First-principles data

formula & functional & energy change from the start [eV] \\
\hline
Si: silicon with 2 C, 1 N and 1 H added, and 1 Si removed, structure 9d872d & PBEsol & -0.27 \\